Computed values

| compound | symmetry | system | theory | remark | result |
|---|---|---|---|---|---|
| SrAg2SiO3Se | P1 | - | GW (G₀W₀@r2SCAN) | - | theoretical minimum vertical band gap 2.258 eV |
| C8H4N2S2 | P2_1/c | - | HSE06+D3 | - | theoretical minimum vertical band gap 3.889 eV; harmonic average of the effective mass of holes over crystal directions 2.925 m0 |
| C8H5ClN4 | P-1 | +1% biaxial strain in the (001) plane, other dimensions held | DD-r2SCANH | doubtful: a control may not isolate what it is meant to, or may not be quite as described | theoretical minimum vertical band gap 5.451 eV |
| RbPbCl3 | R-3 | - | ωB97X | - | theoretical minimum vertical band gap 9.069 eV |